Computed values

| Crystal | Space group | Theory | Result |
|---|---|---|---|
| tetragonal CoPt2Zn | I4/mmm | r2SCAN + spin-orbit coupling | magnetocrystalline anisotropy K -0.78 MJ/m³; E_MCA -0.27 meV per magnetic atom |
| tetragonal LaCo2Al2B | P4/mmm | r2SCAN + spin-orbit coupling | magnetocrystalline anisotropy K 0.046 MJ/m³; E_MCA 0.013 meV per magnetic atom |
| Co2MnIn | P4/mmm | r2SCAN + spin-orbit coupling | magnetocrystalline anisotropy K -0.22 MJ/m³; E_MCA -0.025 meV per magnetic atom |
| orthorhombic V2Co3Al | Cmmm | r2SCAN + spin-orbit coupling | magnetocrystalline anisotropy K 0.036 MJ/m³; E_MCA 0.0054 meV per magnetic atom; anisotropy field 0.14 T; hardness parameter κ 0.32; theoretical maximum energy product 57 kJ/m³ |
| monoclinic TiV5 | C2/m | r2SCAN + spin-orbit coupling | magnetocrystalline anisotropy K 0.033 MJ/m³; E_MCA 0.0036 meV per magnetic atom |
| rhombohedral CoMnN2 | R3m | r2SCAN + spin-orbit coupling | magnetocrystalline anisotropy K -0.47 MJ/m³; E_MCA -0.060 meV per magnetic atom |
| WCo3 | I4/mmm | r2SCAN + spin-orbit coupling | magnetocrystalline anisotropy K -1.15 MJ/m³; E_MCA -0.16 meV per magnetic atom |
| cubic GeV4Se4S4 | F-43m | r2SCAN + spin-orbit coupling | magnetocrystalline anisotropy K 0.043 MJ/m³; E_MCA 0.018 meV per magnetic atom |
| tetragonal CoPd2Pt | P4mm | r2SCAN + spin-orbit coupling | magnetocrystalline anisotropy K 3.07 MJ/m³; E_MCA 1.1 meV per magnetic atom; anisotropy field 12 T; hardness parameter κ 3.14; theoretical maximum energy product 78 kJ/m³ |
| orthorhombic YFeCo | Imma | r2SCAN + spin-orbit coupling | magnetocrystalline anisotropy K 0.61 MJ/m³; E_MCA 0.092 meV per magnetic atom; anisotropy field 2.1 T; hardness parameter κ 1.19; theoretical maximum energy product 108 kJ/m³ |
| monoclinic MgMnTe4 | P21/c | r2SCAN + spin-orbit coupling | magnetocrystalline anisotropy K 0.18 MJ/m³; E_MCA 0.19 meV per magnetic atom |
| tetragonal Ti2Fe2IrPdAl2 | P-4m2 | r2SCAN + spin-orbit coupling | magnetocrystalline anisotropy K 0.45 MJ/m³; E_MCA 0.15 meV per magnetic atom |